DFT results

r2SCAN+rVV10 with HSE06 band edges predicts that bromine incorporated on the selenium sublattice in Ba3P2Se8 in P21/c, no. 14 (crystallographic site 4e at (0.12, 0.55, 0.15), synthesis conditions most favoring the defect) has an E_form at the VBM (q = +1) of 0.45 eV, an E_form at the VBM (q = 0) of 1.53 eV and an E_form at the VBM (q = -1) of 2.73 eV.

r2SCAN+rVV10 with HSE06 band edges gives a missing selenium atom in rubidium gold selenide (RbAuSe) in Cmcm, no. 63 (in the growth environment that most promotes this defect) an E_form at the VBM (q = +1) of 2.02 eV, an E_form at the VBM (q = 0) of 1.60 eV, an E_form at the VBM (q = -1) of 4.28 eV and an E_form at the VBM (q = -2) of 6.64 eV.

HSE06 predicts that S vacancy in I-Cu2WS4 in I-42m has a (1+/0) level relative to the valence band maximum of 0.24 eV and a (1+/0) level's depth below the conduction band minimum of 2.09 eV.

r²SCAN predicts that the (001) surface of Fe6GeSi in P4/mmm (ending in half a plane of FeGe over 2 Fe) has a work function φ of 4.3 eV.

HSE06 predicts that promethium incorporated on the germanium sublattice in ordered GeTe0.875Se0.125 in R3m, no. 160 (on the 9b lattice site at 0.17, 0.83, 0.33) (remark: 4f levels left out) has a (1+/0) level relative to the valence band maximum of 0.62 eV and a (1+/0) level's depth below the conduction band minimum of 0.00 eV.

r2SCAN+U gives Mg6VO8 in Fm-3m an E_hull of 25 meV per atom and a mass density of 3.64 g/cm3.

r2SCAN with HSE06 band edges predicts that O vacancy in SrSiO3 in P-1 (site 2i at 0.43 0.37 0.4) (remark: further charges may be stable) has a (2+/0) level relative to the valence band maximum of 2.98 eV and a (2+/0) level's depth below the conduction band minimum of 3.21 eV.

HSE06 gives a (001) slab of double perovskite Sr2GdSbO6 (top layer 2 O, then GdSb, from the bulk band edges) a valence band maximum below the vacuum level of 6.5 eV.

r2SCAN+rVV10 predicts that an isolated Ge solute atom in WTe2 (tungsten(IV) telluride) in Pmn21, no. 31 (remark: it replaces Te) has a solution energy E_sol at solute saturation of 0.66 eV and a volume change of 1.1 Å³ per solute atom.

r2SCAN with HSE06 band edges predicts that nitrogen incorporated on the selenium sublattice in Ca3SeS2 in P-3m1, no. 164 has a photoluminescence linewidth at 300 K for recombination of a conduction-band electron with the defect in charge state 0 of 0.53 eV.

r2SCAN+rVV10 with HSE06 band edges predicts that a missing cadmium atom in ordered CdSnSb0.5P1.5 in C2, no. 5 (remark: further charges may be stable) has a (0/2-) level relative to the valence band maximum of 0.58 eV and a (0/2-) level's depth below the conduction band minimum of 0.23 eV.

HSE06 on a learned potential's paths predicts that zinc vacancy migration in Ba3ZnSb2O9 in P63/mmc, no. 194 (ion charge: 2, path: the easiest) has a barrier height for migration of 4.40 eV.

r2SCAN+rVV10 with HSE06 band edges predicts that a missing dysprosium atom in cesium dysprosium sulfide (CsDyS4) in P4/nbm, no. 125 (in the growth environment that most promotes this defect) (remark: further charges may be stable) has a ΔHf (EF = E_VBM + Eg/2) of 1.27 eV.

HSE06 predicts that rubidium thallium zirconium sulfide (RbTlZrS3) in P21/m, no. 11 has a calculated monolayer band gap of 2.42 eV.

r2SCAN with HSE06 band edges gives erbium incorporated on the magnesium sublattice in MgTi2O2(PO4)2 in P21/c, no. 14 (in the growth environment that most promotes this defect) (remark: further charges may be stable) an E_form at the VBM (q = +1) of -2.06 eV and an E_form at the VBM (q = 0) of 1.84 eV.

r2SCAN+rVV10 with HSE06 band edges gives a missing cesium atom in cesium lithium scandium chloride (Cs2LiScCl6) in R-3m, no. 166 (Wyckoff 6c, x = 0, y = 0, z = 0.29) (remark: further charges may be stable) a (0/1-) level relative to the valence band maximum of 1.29 eV and a (0/1-) level's depth below the conduction band minimum of 4.12 eV.

r2SCAN+rVV10 gives a neutral missing antimony atom in ordered Ga0.25Al0.75Sb in P-43m, no. 215 (Sb-rich chemical potentials) a formation energy E_f of 3.9 eV.

r2SCAN with HSE06 band edges predicts that a hydrogen interstitial in SrMoO4 (strontium molybdate(VI)) in P21/c, no. 14 has a zero-phonon line (ZPL) for hole capture at q = 0 of 4.30 eV, a lattice relaxation energy for hole capture by the 0 charge state of 1.36 eV, an average phonon energy ⟨ħω⟩ for hole trapping at a defect of charge 0 of 61 meV, a classical NMP hole-capture barrier (initial charge state 0) of 1.57 eV, a photoluminescence peak energy for radiative recombination of a valence-band hole with the defect in charge state 0 of 2.93 eV and an emission FWHM at 300 K for hole capture in charge state 0 of 0.75 eV.

r²SCAN predicts that nitrogen incorporated on the oxygen sublattice next to gallium incorporated on the silicon sublattice in low quartz (silicon(IV) oxide) has a metastable (2+/1+) level relative to the valence band maximum of 0.03 eV.

RPA+ on HSE06's orbitals predicts that a neutral missing oxygen atom (on the site with bonds of Al 1.75, Al 1.87, Al 1.87 Å) in θ-aluminum(III) oxide (charge state 0) (remark: this method missed its lab check) has a formation energy relative to ½ O2(g) of 7.13 eV.

r2SCAN+rVV10 gives a (0001) slab of SbSiTe3 in R-3, no. 148 (top layer 3 Te, then Si) a surface formation energy of 0.1 J/m2.

HSE06 gives antimony on the aluminum site in ordered Ga0.875Al0.125Sb in F-43m, no. 216 (remark: further charges may be stable) an emission FWHM at 300 K for hole capture in charge state +1 of 0.18 eV.

r²SCAN predicts that a (001) slab of Hf2Pd2InBi intermetallic in I-42d, no. 122 (top layer a half layer of Pd, then Hf2InBi, from the bulk band edges) has a valence band maximum below the vacuum level of 4.2 eV.

r2SCAN+U predicts that SrV2O5 in Pmmn has a net magnetization of 0.0 μ_B/atom.